Simulation summary

Within r²SCAN+U, CrReF7 (space group I4mm) is found to have a maximum magnetic moment on an individual atom of 2.31 Bohr magnetons, a μ_0M of 0.00 T and an energy by which FM order is favored over the best competing order of -95 meV per magnetic atom.
Na2ZnSn5 (space group I-42d) was studied in GGA-PBE, where its mass density equals 4.92 g/cm3, its energy relative to competing phases equals 12 meV/atom, its atomisation energy per atom equals 2.49 eV/atom and its DOS at E_F equals 0.05 per eV per atom.